DFT results

Ca2CuF8 [C2/m], +3% (010) biaxial strain
functional: r²SCAN
lattice strain Δd/d_0 of the (010) planes: -1.353 %